DFT results

[GAM] SrAuBi (space group F-43m), neutral bismuth-on-gold antisite, 24-atom cell, chemical potentials of the pure elements: formation energy = 1.71 eV